Computed values

The recoil ejection of MoS from the surface of (110)-oriented molybdenum with 4.8 × 10¹⁴ sulfur atoms/cm² added to its bare surface (kick along the outward normal to the group MoS as a whole with ligands that it shared with its neighbours, which has 10 Mo-Mo, 1 Mo-S and 2 S-Mo bonds to the surface and whose Mo lies 1.74 Å below the highest atom, 0.84 nm² cell at 0 K, one trajectory after a recoil of 11.47 eV) was studied in r2SCAN molecular dynamics, where its rise of the MoS (at 131.94 fs) equals 3.53 Å, its rise of the MoS (at 166.96 fs) equals 4.03 Å and its rise of the MoS (at 208.21 fs) equals 4.52 Å.